Relaxed structures from a DFT study of Cr on Al's site in Al2SbAs (P-4m2)

They can include metastable forms and reference structures, such as a clean host or a free molecule. Learned potentials proposed many of the starting structures, and made any amorphous part.

A periodic cell (Al23As12CrSb12, charge +3), relaxed in r2SCAN+rVV10:
48
Lattice="-4.1789 -8.3578 -5.9181 4.1789 -8.3578 5.9181 -8.3578 4.1789 5.9181" pbc="T T T"
As -6.218 -6.271 -3.057
Al -2.121 -12.552 -1.601
Al -6.26 -8.399 -1.613
Al -2.102 -8.369 -1.602
Al -6.244 -4.152 -1.619
Al -2.107 -4.156 -1.604
Sb -4.18 -12.524 0.017
Sb -4.187 -8.347 -0.019
Sb -8.348 -4.204 -0.022
Sb -4.188 -4.205 0.002
Sb 0.006 -16.543 0.095
Sb 0.009 -12.702 0.125
Al -4.176 -10.428 1.594
Al -8.359 -6.287 1.594
Al -4.192 -6.29 1.61
Al -0.011 -6.271 1.596
Al -8.283 -2.089 1.563
Al -4.188 -2.115 1.594
Cr 0.007 -14.647 1.723
Al -0.001 -10.44 1.655
Al 0.001 -2.104 1.662
As -6.281 -10.431 2.937
As -2.091 -6.28 2.946
As -10.452 -2.077 2.865
As -2.101 -2.105 2.948
As -2.1 -10.441 2.958
As -10.422 -6.277 2.97
As -6.295 -6.279 2.966
As -6.26 -2.097 2.968
Al -6.236 -12.505 4.283
Al -6.249 -8.369 4.299
Al -2.077 -8.35 4.305
Al 2.038 -8.327 4.304
Al -6.27 -4.19 4.303
Al -2.08 -4.206 4.3
Al -6.282 -0.006 4.307
Sb -0.008 -8.372 5.946
Sb -4.175 -8.34 5.91
Sb -8.349 -4.2 5.896
Sb -4.172 -4.175 5.884
Sb -8.363 0.024 5.902
Sb -4.181 0.016 5.871
Al -0.074 -6.263 7.509
Al -4.184 -6.245 7.503
Al -4.172 -2.091 7.482
As -2.127 -6.259 8.902
As -6.245 -6.243 8.889
As -6.245 -2.072 8.859

A periodic cell (Al23As12CrSb12, charge +3, atomic moments summing to 2.2 μB), relaxed in r2SCAN+rVV10 with forces of up to 0.11 eV/Å left:
48
Lattice="-4.1789 -8.3578 -5.9181 4.1789 -8.3578 5.9181 -8.3578 4.1789 5.9181" pbc="T T T"
As -6.332 -6.273 -3.003
Al -2.058 -12.557 -1.603
Al -6.281 -8.38 -1.645
Al -2.054 -8.371 -1.619
Al -6.28 -4.176 -1.642
Al -2.058 -4.17 -1.618
Sb -4.181 -8.353 -0.063
Sb -4.183 -4.197 -0.055
Sb -8.365 -4.195 -0.035
Sb 0.006 -16.626 0.072
Sb 0.019 -12.618 0.069
Al 0.003 -10.46 1.62
Al -4.178 -10.436 1.624
Al -8.358 -6.278 1.636
Al -4.181 -6.283 1.638
Al 0.011 -6.266 1.576
Al -8.297 -2.089 1.607
Al -4.169 -2.109 1.625
Al 0.024 -2.076 1.613
Cr 0.004 -14.621 1.762
As -6.272 -10.44 2.947
As -2.096 -10.444 2.949
As -2.074 -6.269 2.932
As -10.377 -2.095 2.942
As -2.075 -2.102 2.935
As 2.083 -10.426 2.979
As -10.429 -6.286 2.971
As -6.276 -6.283 2.966
As -6.244 -2.098 2.964
Al -6.291 -12.506 4.315
Al -6.279 -8.373 4.317
Al -2.088 -8.349 4.277
Al 2.107 -8.33 4.318
Al -6.293 -4.189 4.313
Al -2.091 -4.187 4.279
Al -6.298 0 4.308
Sb -0.008 -8.364 5.893
Sb -4.17 -8.344 5.888
Sb -8.354 -4.201 5.914
Sb -4.18 -4.175 5.876
Sb 0.001 -4.169 5.877
Sb -8.355 0.022 5.91
Sb -4.19 0.002 5.871
Al -0.088 -6.256 7.539
Al -4.183 -2.089 7.545
Al -4.212 -6.256 7.553
As -2.142 -6.25 8.9
As -6.27 -2.085 8.869

A periodic cell (Al23As12CrSb12, charge +1, atomic moments summing to 2.2 μB), relaxed in r2SCAN+rVV10:
48
Lattice="-4.1789 -8.3578 -5.9181 4.1789 -8.3578 5.9181 -8.3578 4.1789 5.9181" pbc="T T T"
Sb -4.17 -8.274 -5.85
As -6.338 -6.27 -2.993
Al -2.088 -12.558 -1.594
Al -6.28 -8.374 -1.622
Al -2.083 -8.372 -1.602
Al -6.276 -4.173 -1.624
Al -2.086 -4.166 -1.601
Sb -4.187 -8.355 -0.029
Sb -8.36 -4.192 -0.005
Sb -4.189 -4.189 -0.02
Sb 0.023 -12.615 0.063
Al -0.002 -10.46 1.635
Al -4.186 -10.438 1.571
Al -8.35 -6.28 1.586
Al -4.186 -6.278 1.581
Al 0.002 -6.267 1.594
Al -8.292 -2.091 1.564
Al -4.176 -2.1 1.575
Al 0.013 -2.075 1.634
Cr 0.003 -14.621 1.765
As -6.273 -10.444 2.941
As -2.09 -6.267 2.939
As -10.372 -2.094 2.945
As -2.094 -2.098 2.947
As -2.109 -10.443 2.952
As 2.101 -10.432 2.974
As -10.419 -6.283 2.972
As -6.273 -6.281 2.96
As -6.243 -2.097 2.966
Al -6.263 -12.512 4.307
Al -6.251 -8.374 4.307
Al -2.09 -8.35 4.293
Al 2.08 -8.334 4.326
Al -6.267 -4.19 4.31
Al -2.092 -4.184 4.299
Al -6.271 -0.001 4.31
Sb -0.014 -8.36 5.92
Sb -4.166 -8.349 5.916
Sb -8.352 -4.2 5.913
Sb -4.175 -4.178 5.902
Sb -0.005 -4.171 5.909
Sb -8.353 0.023 5.913
Sb -4.183 0.001 5.903
Al -4.196 -6.256 7.498
Al -0.083 -6.258 7.485
Al -4.179 -2.091 7.49
As -2.131 -6.257 8.894
As -6.259 -2.087 8.868

A periodic cell (Al23As12CrSb12, charge -1, atomic moments summing to 3.2 μB), relaxed in r2SCAN+rVV10:
48
Lattice="-4.1789 -8.3578 -5.9181 4.1789 -8.3578 5.9181 -8.3578 4.1789 5.9181" pbc="T T T"
As -2.082 -10.416 -2.946
As -6.38 -6.273 -2.949
Al -2.076 -12.532 -1.617
Al -6.305 -8.323 -1.599
Al -2.049 -8.321 -1.587
Al -6.314 -4.217 -1.601
Al -2.054 -4.204 -1.583
Sb -8.368 -8.358 0.03
Sb -4.18 -8.347 -0.028
Sb -8.38 -4.155 0.016
Sb -4.184 -4.179 -0.027
Sb 0.015 -4.137 0.037
Al -0.005 -10.543 1.581
Al -4.179 -10.449 1.554
Al -4.181 -6.262 1.571
Al 0.002 -6.27 1.584
Al -8.362 -6.25 1.597
Al -8.316 -2.079 1.625
Al -4.154 -2.089 1.574
Al 0.019 -1.996 1.589
Cr 0.012 -14.624 1.747
As -6.256 -10.451 2.931
As -2.102 -10.476 2.944
As -2.092 -6.269 2.945
As 2.075 -10.48 2.959
As -6.259 -6.259 2.95
As 2.076 -6.279 2.951
As -10.334 -2.081 2.999
As -6.218 -2.086 2.966
As -2.076 -2.067 2.955
Al -6.289 -12.533 4.313
Al -6.272 -8.36 4.299
Al -2.092 -8.375 4.294
Al 2.086 -8.377 4.303
Al -6.261 -4.178 4.322
Al -2.078 -4.168 4.3
Al -6.268 0.005 4.331
Sb -8.374 -12.434 5.889
Sb -8.35 -8.463 5.88
Sb -4.175 -8.371 5.901
Sb -0.01 -8.355 5.899
Sb -8.336 -4.223 5.947
Sb -4.165 -4.183 5.912
Sb 0.005 -4.196 5.9
Al -4.209 -6.283 7.5
Al -0.055 -6.276 7.522
Al -4.19 -2.097 7.517
As -2.137 -6.274 8.875

A periodic cell (Al23As12CrSb12, charge -3), relaxed in r2SCAN+rVV10 with forces of up to 0.35 eV/Å left:
48
Lattice="-4.1789 -8.3578 -5.9181 4.1789 -8.3578 5.9181 -8.3578 4.1789 5.9181" pbc="T T T"
As -6.131 -6.248 -2.985
As -2.1 -10.397 -2.944
As -2.075 -6.243 -2.905
Al -2.053 -12.509 -1.618
Al -6.284 -8.29 -1.611
Al -2.08 -8.315 -1.599
Al -6.294 -4.217 -1.598
Al -2.086 -4.176 -1.594
Sb -0.053 -16.604 0.046
Sb -0.02 -12.623 0.034
Sb -4.149 -12.549 0.01
Sb 0.001 -8.372 0.029
Sb -8.37 -8.334 0.014
Sb -4.185 -8.343 0.002
Sb -4.185 -4.157 0.01
Sb -8.392 -4.138 0.002
Sb 0.001 -4.144 0.034
Cr 0.091 -14.613 1.632
Al -0.017 -10.503 1.582
Al -4.19 -10.444 1.596
Al -4.187 -6.253 1.597
Al 0 -6.257 1.587
Al -8.383 -6.23 1.599
Al -8.387 -2.061 1.626
Al -4.178 -2.059 1.601
Al 0 -2.017 1.583
As -2.103 -10.459 2.975
As 2.061 -10.473 2.957
As -6.277 -10.437 2.959
As -6.283 -6.25 2.965
As -2.09 -6.256 2.964
As 2.074 -6.256 2.95
As -6.276 -2.069 2.973
As -2.093 -2.06 2.98
Al -6.343 -12.532 4.34
Al -2.07 -8.358 4.319
Al 2.112 -8.363 4.289
Al -6.31 -8.338 4.335
Al -6.274 -4.163 4.334
Al -2.059 -4.16 4.323
Al -6.286 0.03 4.327
Sb -4.174 -8.341 5.905
Sb 0.024 -8.324 5.921
Sb -4.164 -4.175 5.921
Al -4.204 -6.265 7.537
Al -4.194 -2.074 7.522
Al 0.076 -6.26 7.589
As -2.098 -6.25 8.864

A periodic cell (Al23As12CrSb12, charge -3, atomic moments summing to 3.5 μB), relaxed in r2SCAN+rVV10:
48
Lattice="-4.1789 -8.3578 -5.9181 4.1789 -8.3578 5.9181 -8.3578 4.1789 5.9181" pbc="T T T"
Cr -4.187 -6.252 -4.116
As -2.1 -10.409 -2.966
As -6.401 -6.267 -2.928
Al -2.043 -12.509 -1.623
Al -6.304 -8.317 -1.612
Al -2.047 -8.317 -1.608
Al -6.315 -4.212 -1.616
Al -2.052 -4.217 -1.61
Sb -0.01 -16.634 0.001
Sb -8.366 -8.364 0.038
Sb 0.02 -8.374 0.031
Sb -4.176 -8.348 -0.031
Sb -4.18 -4.178 -0.036
Sb 0.013 -4.161 0.034
Sb -8.385 -4.147 0.011
Al 0.002 -10.525 1.543
Al 0.014 -2.013 1.55
Al -4.184 -10.448 1.567
Al -4.181 -6.258 1.574
Al 0.011 -6.268 1.596
Al -8.367 -6.242 1.599
Al -8.325 -2.083 1.635
Al -4.152 -2.091 1.576
As -2.091 -10.47 2.935
As 2.069 -10.488 2.944
As -6.256 -6.255 2.946
As -6.257 -10.455 2.95
As -2.093 -6.269 2.951
As 2.08 -6.281 2.967
As -10.335 -2.087 3
As -6.216 -2.088 2.965
As -2.073 -2.069 2.952
Al -6.318 -12.554 4.322
Al -2.092 -8.38 4.293
Al 2.132 -8.4 4.307
Al -6.308 -8.349 4.304
Al -6.265 -4.176 4.317
Al -2.075 -4.165 4.301
Al -6.266 0.001 4.327
Sb -8.358 -8.431 5.899
Sb -4.184 -8.377 5.895
Sb 0.005 -8.36 5.889
Sb -4.165 -4.181 5.918
Sb 0.018 -4.192 5.896
Al -4.208 -6.291 7.501
Al -0.048 -6.28 7.521
Al -4.19 -2.096 7.539
As -2.13 -6.284 8.868

A periodic cell (Al23As12CrSb12, charge -2, atomic moments summing to 3.6 μB), relaxed in r2SCAN+rVV10:
48
Lattice="-4.1789 -8.3578 -5.9181 4.1789 -8.3578 5.9181 -8.3578 4.1789 5.9181" pbc="T T T"
Cr -4.184 -6.25 -4.106
As -6.409 -6.269 -2.941
Al -2.043 -12.511 -1.61
Al -6.301 -8.317 -1.618
Al -2.045 -8.316 -1.609
Al -6.315 -4.216 -1.622
Al -2.053 -4.22 -1.613
Sb -0.011 -16.63 0.011
Sb -8.361 -8.364 0.033
Sb 0.019 -8.374 0.03
Sb -4.177 -8.348 -0.035
Sb -4.18 -4.179 -0.044
Sb 0.01 -4.161 0.033
Sb -8.377 -4.148 0.008
Al -0.005 -10.521 1.542
Al 0.023 -2.015 1.547
Al -4.192 -10.448 1.561
Al -4.178 -6.257 1.563
Al 0.013 -6.267 1.59
Al -8.361 -6.242 1.593
Al -8.315 -2.082 1.629
Al -4.144 -2.093 1.567
As -2.1 -10.468 2.932
As 2.059 -10.484 2.949
As -6.251 -6.253 2.947
As -2.09 -6.267 2.949
As -2.066 -2.071 2.945
As -6.264 -10.455 2.953
As 2.08 -6.28 2.972
As -10.448 -6.234 2.956
As -10.323 -2.09 2.992
As -6.206 -2.087 2.959
Al -6.32 -12.554 4.337
Al -2.092 -8.378 4.295
Al 2.131 -8.397 4.319
Al -6.309 -8.349 4.318
Al -6.263 -4.173 4.324
Al -2.074 -4.163 4.304
Al -6.268 -0.001 4.334
Sb -8.358 -8.431 5.909
Sb -4.182 -8.374 5.894
Sb 0.002 -8.358 5.889
Sb -4.164 -4.184 5.919
Sb 0.014 -4.196 5.897
Al -4.22 -6.293 7.504
Al -0.062 -6.282 7.522
Al -4.193 -2.096 7.533
As -2.143 -6.285 8.87

A periodic cell (Al23As12CrSb12, atomic moments summing to 2.7 μB), relaxed in r2SCAN+rVV10:
48
Lattice="-4.1789 -8.3578 -5.9181 4.1789 -8.3578 5.9181 -8.3578 4.1789 5.9181" pbc="T T T"
Cr -4.174 -6.266 -4.055
As -6.426 -6.278 -3.041
Al -6.301 -4.203 -1.655
Al -2.077 -12.558 -1.561
Al -6.303 -8.351 -1.647
Al -2.052 -8.346 -1.618
Al -2.055 -4.194 -1.617
Sb -4.188 -8.345 -0.064
Sb -4.186 -4.202 -0.062
Sb -8.341 -4.184 -0.001
Sb 0.008 -16.609 0.07
Sb 0.016 -12.636 0.066
Al -4.201 -10.432 1.547
Al -4.147 -2.107 1.543
Al -0.009 -10.478 1.621
Al -8.345 -6.273 1.593
Al -4.194 -6.277 1.562
Al 0.005 -6.268 1.597
Al -8.229 -2.087 1.573
Al 0.036 -2.056 1.619
As -6.268 -10.439 2.946
As -2.125 -10.45 2.933
As -2.101 -6.267 2.927
As -10.286 -2.092 2.913
As -2.079 -2.095 2.93
As 2.077 -10.431 2.991
As -10.412 -6.284 2.985
As -6.265 -6.285 2.968
As 2.091 -6.267 2.965
As -6.188 -2.097 2.96
Al -6.276 -12.501 4.345
Al -6.267 -8.377 4.342
Al -2.101 -8.357 4.282
Al -6.253 -4.187 4.315
Al -2.101 -4.177 4.289
Al -6.263 -0.002 4.319
Al 2.093 -8.332 4.36
Sb -0.034 -8.354 5.903
Sb -4.159 -8.348 5.913
Sb -8.34 -4.202 5.922
Sb -4.171 -4.182 5.917
Sb -0.029 -4.179 5.9
Sb -8.343 0.021 5.927
Sb -4.176 0 5.916
Al -4.224 -6.263 7.515
Al -0.153 -6.261 7.495
Al -4.184 -2.09 7.506
As -2.175 -6.249 8.915

A periodic cell (Al23As12CrSb12, charge -2, atomic moments summing to 3.6 μB), relaxed in r2SCAN+rVV10 with forces of up to 0.14 eV/Å left:
48
Lattice="-4.1789 -8.3578 -5.9181 4.1789 -8.3578 5.9181 -8.3578 4.1789 5.9181" pbc="T T T"
Cr -4.198 -6.368 -4.045
As -2.082 -10.422 -2.937
As -6.447 -6.225 -2.938
Al -2.042 -12.522 -1.577
Al -6.295 -8.286 -1.64
Al -2.047 -8.315 -1.597
Al -6.349 -4.18 -1.608
Al -2.056 -4.214 -1.584
Sb -0.021 -16.68 0.009
Sb -8.356 -8.356 0.028
Sb 0.015 -8.399 0.045
Sb -4.186 -8.329 -0.035
Sb -4.203 -4.169 -0.04
Sb 0.013 -4.184 0.047
Sb -8.402 -4.14 0.03
Sb -0.015 -12.675 0.054
Al -0.025 -10.544 1.56
Al -4.218 -10.428 1.564
Al 0.005 -6.287 1.605
Al -8.366 -6.245 1.601
Al -4.199 -6.249 1.573
Al -8.323 -2.073 1.645
Al -4.161 -2.079 1.565
Al 0.029 -2.043 1.569
As -2.128 -10.442 2.938
As -2.108 -6.247 2.949
As -2.079 -2.053 2.935
As -6.282 -10.451 2.965
As 2.04 -10.486 2.968
As -6.268 -6.26 2.969
As 2.075 -6.28 2.985
As -10.322 -2.079 3.016
As -6.214 -2.085 2.971
Al -6.329 -12.552 4.339
Al -2.116 -8.353 4.298
Al 2.113 -8.397 4.327
Al -6.27 -4.173 4.335
Al -2.094 -4.137 4.298
Al -6.27 0.003 4.341
Al -6.338 -8.356 4.35
Sb -4.197 -8.368 5.909
Sb -0.019 -8.341 5.891
Sb -4.172 -4.176 5.929
Sb -0.013 -4.174 5.897
Al -4.244 -6.285 7.517
Al -0.094 -6.262 7.519
Al -4.204 -2.085 7.536
As -2.163 -6.28 8.874

A periodic cell (Al47As24CrSb24, charge +1, atomic moments summing to 2.2 μB), relaxed in r2SCAN+rVV10:
96
Lattice="0 8.3578 11.8363 8.3578 -12.5367 0 8.3578 12.5367 0" pbc="T T T"
Sb 8.356 -12.428 0.046
Sb 8.356 -8.469 0.045
Sb 4.178 -4.178 0.01
Sb 8.358 -4.222 0.008
Sb 12.538 -4.18 0.007
Sb 4.183 -0.005 0.005
Sb 8.359 -0.014 0.006
Sb 12.532 -0.008 0.004
Sb 4.188 4.189 0.004
Sb 8.361 4.196 0.007
Sb 12.532 4.189 0.004
Sb 8.359 8.403 0.007
Al 8.359 -6.314 1.621
Al 4.184 -2.092 1.603
Al 8.357 -2.113 1.6
Al 12.531 -2.094 1.603
Al 4.243 2.092 1.58
Al 8.359 2.093 1.59
Al 12.475 2.092 1.579
Al 4.186 6.273 1.605
Al 8.359 6.295 1.601
Al 12.532 6.274 1.603
Al 8.359 10.492 1.622
Cr 8.36 -10.448 1.768
As 6.263 -6.269 2.964
As 10.454 -6.267 2.966
As 6.27 -2.093 2.963
As 10.443 -2.092 2.963
As 2.164 2.093 2.955
As 6.292 2.092 2.977
As 10.425 2.092 2.976
As 14.553 2.091 2.954
As 6.273 6.272 2.965
As 10.445 6.274 2.963
As 6.263 10.448 2.965
As 10.453 10.449 2.966
Al 6.267 -4.178 4.328
Al 10.447 -4.176 4.329
Al 2.099 -0.006 4.323
Al 6.269 -0.006 4.325
Al 10.443 -0.005 4.325
Al 14.62 -0.007 4.323
Al 2.101 4.19 4.327
Al 6.271 4.188 4.33
Al 10.443 4.189 4.329
Al 14.618 4.189 4.326
Al 6.271 8.357 4.33
Al 10.446 8.358 4.33
Sb 8.357 -4.179 5.917
Sb 4.184 0.006 5.928
Sb 8.357 -0.003 5.921
Sb 12.531 0.006 5.927
Sb 0.002 4.178 5.915
Sb 4.187 4.18 5.937
Sb 8.358 4.178 5.93
Sb 12.53 4.178 5.934
Sb 4.181 8.353 5.922
Sb 8.359 8.362 5.924
Sb 12.537 8.355 5.921
Sb 8.36 12.545 5.911
Al 8.357 -6.263 7.513
Al 8.358 -2.092 7.508
Al 4.18 2.087 7.533
Al 8.359 2.083 7.519
Al 12.538 2.088 7.532
Al 4.176 6.276 7.531
Al 8.358 6.272 7.518
Al 12.541 6.276 7.527
Al 4.193 10.444 7.513
Al 12.525 10.444 7.512
Al 8.359 10.454 7.514
Al 8.359 14.629 7.515
As 6.267 -2.088 8.869
As 10.448 -2.087 8.867
As 6.278 2.082 8.893
As 10.44 2.081 8.892
As 2.078 6.277 8.891
As 6.271 6.258 8.885
As 10.446 6.26 8.883
As 14.635 6.277 8.89
As 6.273 10.45 8.884
As 10.444 10.45 8.883
As 6.274 14.636 8.884
As 10.443 14.635 8.884
Al 6.258 -0.018 10.242
Al 10.458 -0.019 10.243
Al 2.098 8.378 10.241
Al 6.272 8.354 10.237
Al 10.442 8.355 10.236
Al 14.615 8.377 10.24
Al 6.276 12.544 10.238
Al 10.443 12.544 10.238
Al 2.091 4.187 10.251
Al 6.265 4.172 10.254
Al 10.449 4.173 10.251
Al 14.625 4.187 10.251

A periodic cell (Al47As24CrSb24, charge -1, atomic moments summing to 3.2 μB), relaxed in r2SCAN+rVV10:
96
Lattice="0 8.3578 11.8363 8.3578 -12.5367 0 8.3578 12.5367 0" pbc="T T T"
Sb 4.178 -4.172 0.01
Sb 8.358 -4.224 0.023
Sb 12.539 -4.173 0.009
Sb 4.171 0.013 0.002
Sb 8.357 -0.008 0.016
Sb 8.358 4.19 0.003
Sb 8.358 8.411 0.014
Al 8.359 -6.368 1.579
Al 4.174 -2.073 1.601
Al 8.358 -2.11 1.605
Al 12.541 -2.075 1.6
Al 4.217 2.091 1.625
Al 8.357 2.094 1.604
Al 12.499 2.087 1.623
Al 4.174 6.258 1.591
Al 8.358 6.294 1.591
Al 12.542 6.257 1.591
Al 8.357 10.548 1.581
Cr 8.362 -10.45 1.77
As 6.27 -6.294 2.96
As 10.446 -6.292 2.963
As 6.266 -2.092 2.968
As 10.449 -2.091 2.969
As 2.205 2.099 2.997
As 6.3 2.093 2.973
As 10.415 2.091 2.972
As 14.514 2.093 2.992
As 6.268 6.274 2.957
As 10.447 6.274 2.957
As 6.271 10.474 2.967
As 10.442 10.476 2.966
Al 6.27 -4.198 4.316
Al 10.443 -4.196 4.318
Al 2.119 0.04 4.334
Al 6.27 0.002 4.336
Al 10.445 0.001 4.337
Al 14.595 0.038 4.334
Al 14.597 4.147 4.332
Al 2.122 4.152 4.337
Al 6.27 4.185 4.33
Al 10.443 4.184 4.328
Al 6.272 8.372 4.313
Al 10.442 8.374 4.313
Sb 8.358 -8.364 5.902
Sb 8.356 -4.185 5.92
Sb 4.19 -0.01 5.947
Sb 8.357 -0.003 5.933
Sb 12.526 -0.011 5.948
Sb 4.197 4.196 5.944
Sb 8.358 4.187 5.927
Sb 12.521 4.196 5.937
Sb 4.183 8.35 5.911
Sb 8.357 8.367 5.919
Sb 12.533 8.351 5.91
Sb 8.357 12.551 5.905
Al 8.357 -6.282 7.511
Al 8.357 -2.098 7.524
Al 4.185 2.096 7.522
Al 8.359 2.095 7.524
Al 12.533 2.098 7.519
Al 4.197 6.276 7.532
Al 8.356 6.278 7.521
Al 12.517 6.273 7.527
Al 4.173 10.433 7.522
Al 12.542 10.434 7.521
Al 8.357 10.465 7.509
Al 8.358 14.632 7.512
As 6.262 -2.101 8.877
As 10.451 -2.099 8.878
As 6.268 2.094 8.888
As 10.45 2.095 8.886
As 2.096 6.266 8.873
As 6.279 6.278 8.901
As 10.434 6.277 8.897
As 14.616 6.264 8.87
As 6.27 10.449 8.881
As 10.444 10.449 8.879
As 6.27 14.632 8.882
As 10.446 14.632 8.883
Al 6.283 -0.007 10.242
Al 10.433 -0.005 10.241
Al 2.088 4.187 10.245
Al 14.628 4.186 10.245
Al 14.638 8.349 10.241
Al 2.07 8.353 10.245
Al 6.265 12.542 10.245
Al 10.45 12.542 10.245
Al 6.272 4.178 10.255
Al 10.443 4.179 10.253
Al 6.266 8.367 10.259
Al 10.443 8.365 10.255
Sb 8.352 -4.056 11.817
Sb 8.359 -0.13 11.82
Sb 12.539 8.368 11.835
Sb 4.176 12.523 11.833
Sb 12.54 12.521 11.834

A periodic cell (Al47As24CrSb24, atomic moments summing to 2.7 μB), relaxed in r2SCAN+rVV10:
96
Lattice="0 8.3578 11.8363 8.3578 -12.5367 0 8.3578 12.5367 0" pbc="T T T"
Sb 4.176 -4.175 0.004
Sb 8.359 -4.223 0.011
Sb 12.54 -4.178 0.003
Sb 8.357 -0.008 0.002
Sb 8.359 4.195 0
Sb 8.36 8.408 0.009
Sb 8.357 -12.401 0.057
Sb 8.357 -8.492 0.058
Al 8.359 -6.331 1.609
Al 4.186 -2.082 1.595
Al 8.359 -2.109 1.596
Al 12.531 -2.085 1.594
Al 4.292 2.092 1.585
Al 8.358 2.095 1.592
Al 12.423 2.091 1.585
Al 4.186 6.266 1.595
Al 8.357 6.295 1.595
Al 12.53 6.268 1.594
Al 8.358 10.514 1.609
Cr 8.359 -10.445 1.866
As 2.238 2.096 2.916
As 14.477 2.095 2.915
As 6.26 -6.272 2.959
As 10.456 -6.271 2.962
As 6.272 -2.092 2.963
As 10.444 -2.092 2.963
As 6.319 2.094 2.984
As 10.396 2.093 2.985
As 6.271 6.274 2.964
As 10.442 6.275 2.962
As 6.26 10.455 2.961
As 10.455 10.455 2.96
Al 6.268 -4.183 4.325
Al 10.448 -4.181 4.327
Al 2.119 0.021 4.301
Al 6.274 -0.005 4.332
Al 10.438 -0.005 4.333
Al 14.597 0.02 4.301
Al 2.121 4.167 4.309
Al 6.274 4.189 4.337
Al 10.439 4.19 4.336
Al 14.596 4.166 4.307
Al 6.267 8.364 4.325
Al 10.446 8.364 4.324
Sb 8.359 -8.359 5.881
Sb 8.358 -4.176 5.92
Sb 4.185 0.003 5.93
Sb 8.356 -0.009 5.933
Sb 12.531 0.003 5.928
Sb 4.187 4.183 5.94
Sb 8.357 4.18 5.938
Sb 12.528 4.182 5.937
Sb 4.181 8.358 5.923
Sb 8.358 8.365 5.918
Sb 12.536 8.359 5.92
Sb 8.359 12.557 5.872
Al 8.357 -6.273 7.503
Al 8.357 -2.095 7.527
Al 4.189 2.088 7.531
Al 8.358 2.082 7.528
Al 12.528 2.088 7.53
Al 4.176 6.277 7.531
Al 8.358 6.275 7.517
Al 12.541 6.278 7.528
Al 4.182 10.447 7.519
Al 12.533 10.447 7.518
Al 8.358 10.472 7.49
Al 8.358 14.635 7.489
As 6.263 -2.091 8.882
As 10.451 -2.089 8.882
As 6.277 2.073 8.904
As 10.439 2.074 8.903
As 2.076 6.284 8.891
As 6.273 6.263 8.883
As 10.443 6.264 8.882
As 14.636 6.284 8.891
As 6.278 10.456 8.872
As 10.437 10.457 8.871
As 6.277 14.642 8.869
As 10.438 14.64 8.868
Al 2.087 4.189 10.242
Al 10.447 4.173 10.249
Al 14.629 4.19 10.244
Al 6.276 8.359 10.232
Al 10.435 8.359 10.23
Al 6.279 12.552 10.228
Al 10.437 12.552 10.229
Al 6.272 -0.025 10.274
Al 10.442 -0.023 10.274
Al 6.268 4.172 10.251
Al 2.08 8.379 10.268
Al 14.632 8.378 10.269
Sb 4.194 8.36 11.83
Sb 12.517 8.359 11.829
Sb 4.202 12.539 11.83
Sb 12.515 12.539 11.832

A periodic cell (Al23As12CrSb12, charge +1, net moment 2 μB), relaxed in HSE06:
48
Lattice="-4.1789 -8.3578 -5.9181 4.1789 -8.3578 5.9181 -8.3578 4.1789 5.9181" pbc="T T T"
As -6.361 -6.27 -2.976
Al -2.09 -12.556 -1.594
Al -6.28 -8.377 -1.618
Al -2.088 -8.374 -1.596
Al -6.277 -4.169 -1.621
Al -2.09 -4.164 -1.598
Sb 0.022 -12.602 0.043
Sb -4.192 -8.353 -0.022
Sb -8.361 -4.191 -0.004
Sb -4.191 -4.189 -0.02
Sb 0.009 -16.641 0.052
Al -0.003 -10.466 1.633
Al -4.187 -10.439 1.57
Al -8.35 -6.28 1.586
Al -4.181 -6.275 1.58
Al 0.004 -6.268 1.594
Al -8.29 -2.09 1.558
Al -4.175 -2.101 1.572
Al 0.013 -2.071 1.634
Cr 0.001 -14.618 1.773
As -6.274 -10.443 2.942
As -2.087 -6.268 2.939
As -2.094 -2.099 2.946
As -2.11 -10.441 2.951
As 2.097 -10.435 2.973
As -10.421 -6.28 2.971
As -6.27 -6.281 2.954
As -10.351 -2.094 2.959
As -6.241 -2.098 2.963
Al -6.26 -12.513 4.303
Al -6.248 -8.372 4.305
Al -2.093 -8.349 4.297
Al 2.081 -8.336 4.324
Al -6.262 -4.192 4.31
Al -2.096 -4.184 4.302
Al -6.267 -0.001 4.308
Sb -0.011 -8.362 5.915
Sb -4.167 -8.346 5.917
Sb -8.351 -4.202 5.913
Sb -4.176 -4.18 5.908
Sb -0.007 -4.171 5.906
Sb -8.353 0.023 5.914
Sb -4.181 0 5.908
Al -4.198 -6.257 7.5
Al -0.084 -6.26 7.475
Al -4.18 -2.092 7.492
As -2.128 -6.258 8.89
As -6.258 -2.088 8.871

A periodic cell (Al23As12CrSb12, net moment 3 μB), relaxed in HSE06:
48
Lattice="-4.1789 -8.3578 -5.9181 4.1789 -8.3578 5.9181 -8.3578 4.1789 5.9181" pbc="T T T"
Cr -4.171 -6.261 -4.043
As -6.441 -6.275 -3.036
Al -6.304 -4.205 -1.652
Al -2.078 -12.552 -1.569
Al -6.302 -8.346 -1.646
Al -2.054 -8.34 -1.613
Al -2.06 -4.198 -1.611
Sb -4.189 -8.347 -0.06
Sb -4.191 -4.199 -0.058
Sb 0.009 -12.635 0.047
Sb -8.345 -8.362 0.007
Sb -8.344 -4.183 0
Sb 0.005 -16.606 0.055
Al -4.2 -10.434 1.548
Al -4.147 -2.105 1.541
Al -0.007 -10.492 1.62
Al -8.347 -6.272 1.594
Al -4.188 -6.275 1.558
Al 0.007 -6.269 1.595
Al -8.225 -2.089 1.571
Al 0.033 -2.044 1.616
As -2.123 -10.451 2.933
As -6.268 -10.439 2.949
As -2.097 -6.269 2.928
As -10.267 -2.091 2.921
As -2.08 -2.092 2.931
As 2.077 -10.441 2.988
As -10.418 -6.274 2.983
As -6.26 -6.284 2.96
As 2.088 -6.27 2.972
As -6.185 -2.095 2.963
Al -6.276 -12.505 4.342
Al -6.268 -8.374 4.338
Al -2.104 -8.358 4.287
Al -6.255 -4.189 4.314
Al -2.102 -4.178 4.29
Al -6.255 0 4.324
Al 2.096 -8.341 4.354
Sb -0.029 -8.352 5.899
Sb -4.164 -8.349 5.917
Sb -8.343 -4.209 5.929
Sb -4.175 -4.177 5.916
Sb -0.026 -4.181 5.897
Sb -8.345 0.026 5.929
Al -4.223 -6.26 7.513
Al -0.153 -6.264 7.488
Al -4.187 -2.092 7.513
As -2.173 -6.253 8.91
